DFT results

Within MACE-MPA-0 (machine-learned potential), a neutral missing oxygen atom (4-fold site) in GaAlO3 (P-1, triclinic) (30-atom cell, from the pure elements) is found to have a defect formation energy of 5.16 eV.
Within GGA-PBE, a neutral Ca vacancy in rock-salt CaSe (Fm-3m) (32-atom cell, Se-rich) (remark: doubtful: it includes the strain energy of another functional's geometry) is found to have a defect formation energy of 2.40 eV.
A neutral aluminum antisite on the gallium site in AlGaN2 (P3m1, trigonal) (36-atom cell, from the pure elements) was studied in GGA-PBEsol, where its defect formation energy equals -1.81 eV.
Within GGA-PBE, neutral interstitial rubidium in Hf2AlRbS5O (Cm, monoclinic) (30-atom cell, from the pure elements) is found to have a defect formation energy of -1.85 eV.
A neutral O vacancy in GeO (P4/nmm) (32-atom cell, Ge-rich) was studied in r²SCAN (remark: doubtful: it includes the strain energy of another functional's geometry), where its defect formation energy equals 2.09 eV.
Within GGA-PBEsol, a neutral missing yttrium atom in Ni2YSi2 (I4/mmm, tetragonal) (25-atom cell, from the pure elements) is found to have a defect formation energy of 5.07 eV.
Within SevenNet-0 (machine-learned potential), neutral interstitial hafnium in HfCaO2F2 (R3m, rhombohedral) (24-atom cell, from the pure elements) is found to have a defect formation energy of 6.93 eV.
A neutral missing germanium atom in GeC7 (P-43m, cubic) (64-atom cell, Ge-rich) was studied in GGA-PBE, where its defect formation energy equals 2.40 eV.
A neutral missing phosphorus atom (next to 1 Al and 3 In) in Al2In2P3As (Cm, monoclinic) (under +0.5% of biaxial strain in the (001) plane (on the ordered crystal's own axes), 48-atom cell, from the pure elements) was studied in AM05 (remark: doubtful: it includes the strain energy of another functional's geometry), where its defect formation energy equals 2.72 eV.
Within GGA-PBE, a neutral S-on-As antisite in a sheet of AsSbSTe2 (under +1.5% of biaxial strain in its plane, 35-atom cell, from the pure elements) (remark: doubtful: it includes the strain energy of another functional's geometry) is found to have a defect formation energy of 0.96 eV.
A neutral sulfur antisite on the tungsten site in tungstenite (tungsten disulphide) (P6_3/mmc, hexagonal) (24-atom cell, W-rich) was studied in rev-vdW-DF2, where its defect formation energy equals 7.15 eV.
Within r²SCAN+D3(BJ), a neutral missing nitrogen atom in Nb3CN2 (P-6m2, hexagonal) (24-atom cell, from the pure elements) is found to have a defect formation energy of 4.25 eV.
A neutral Ge vacancy in Si2GeSn (P-4m2) (32-atom cell, from the pure elements) was studied in GGA-PBEsol, where its defect formation energy equals 3.10 eV.
Within GGA-PBEsol, a neutral Si-on-Sn antisite in SnSi5 (I-4m2) (30-atom cell, Si-rich) is found to have a defect formation energy of 0.08 eV.
A neutral Au vacancy in AuCrS2 (R-3m) (28-atom cell, from the pure elements) was studied in GGA-PBE, where its defect formation energy equals 0.63 eV.
A neutral S-on-Se antisite (site 2 of 2) in Zn5S3Se2 (Cm) (30-atom cell, from the pure elements) was studied in PBE+D3(BJ) (remark: doubtful: it includes the strain energy of another functional's geometry), where its defect formation energy equals -0.46 eV.
A neutral N vacancy (site 3 of 8) in SiGe5N8 (Pm) (28-atom cell, from the pure elements) was studied in PET-OMat-S (machine-learned potential), where its defect formation energy equals 2.31 eV.
Within revPBE, a neutral missing aluminum atom in Al2InP3 (Imm2, orthorhombic) (30-atom cell, from the pure elements) (remark: doubtful: it includes the strain energy of another functional's geometry) is found to have a defect formation energy of 4.88 eV.
Within MACE-MPA-0 (machine-learned potential), a neutral germanium antisite on the magnesium site (site 1 of 2) in Mg2GeSiO6 (R3, rhombohedral) (40-atom cell, from the pure elements) is found to have a defect formation energy of 5.21 eV.
A neutral Si-on-Ti antisite in TiHf2Si6 (C222) (36-atom cell, from the pure elements) was studied in GGA-PBE (remark: doubtful: it includes the strain energy of another functional's geometry), where its defect formation energy equals 3.58 eV.
A neutral Se-on-Cd antisite (site 3 of 4) in Cd6Se5Te (R3) (24-atom cell, from the pure elements) was studied in GGA-PBEsol, where its defect formation energy equals 2.60 eV.
A neutral silicon antisite on the germanium site in GeSi9 (R3m, rhombohedral) (40-atom cell, Ge-rich) was studied in MS2 (remark: doubtful: it includes the strain energy of another functional's geometry), where its defect formation energy equals -0.07 eV.
Within vdW-DF-cx, a neutral missing oxygen atom in YKOS (Pmm2, orthorhombic) (32-atom cell, from the pure elements) (remark: doubtful: it includes the strain energy of another functional's geometry) is found to have a defect formation energy of 6.45 eV.
Within MS2, a neutral C vacancy (site 1 of 2) in Si2CGe (P3m1) (32-atom cell, from the pure elements) (remark: doubtful: it includes the strain energy of another functional's geometry) is found to have a defect formation energy of 1.33 eV.
Within GGA-PBEsol, a neutral aluminum antisite on the platinum site in Al4Ni3Pt (P4/mmm, tetragonal) (32-atom cell, from the pure elements) is found to have a defect formation energy of 1.74 eV.
A neutral O vacancy in HfSiO4 (F-43m) (24-atom cell, from the pure elements) was studied in GGA-PBEsol (remark: doubtful), where its defect formation energy equals 6.08 eV.
The neutral vacancy (site 2 of 2) in 9R metallic lithium (48-atom cell, from the pure elements) was studied in LDA (remark: doubtful: it includes the strain energy of another functional's geometry), where its defect formation energy equals 0.70 eV.
A neutral Te vacancy (6-fold site) in a sheet of Sb2Te3 (under -2% of biaxial strain in its plane, 45-atom cell, Sb-rich) was studied in r²SCAN (remark: doubtful: it includes the strain energy of another functional's geometry), where its defect formation energy equals 1.56 eV.
Within GGA-PBE, neutral interstitial arsenic in Al3Ga3As4Bi2 (Cm, monoclinic) (48-atom cell, from the pure elements) (remark: doubtful) is found to have a defect formation energy of 1.84 eV.
Within GGA-PBE, a neutral O interstitial in WRuIr2O8 (Cmmm) (24-atom cell, from the pure elements) is found to have a defect formation energy of 2.97 eV.
A neutral cadmium antisite on the gold site in CdAu (R-3m, rhombohedral) (32-atom cell, Au-rich) was studied in revPBE+D3(BJ) (remark: doubtful: it includes the strain energy of another functional's geometry), where its defect formation energy equals 0.28 eV.
A neutral Lu-on-Ni antisite in LuNi4Sn (F-43m) (24-atom cell, from the pure elements) was studied in PET-OMat-S (machine-learned potential), where its defect formation energy equals 1.16 eV.